Simulation summary

Compound  Symmetry  Functional  Lattice constant a [Å]  b [Å]  Lattice parameter c [Å]
Ti2Sn3S6Se4  P-1  r2SCAN+D3(BJ)  3.631  7.001  14.10
Ga8Ru3Y3  C2/m, monoclinic  r2SCAN  13.17  9.676  4.166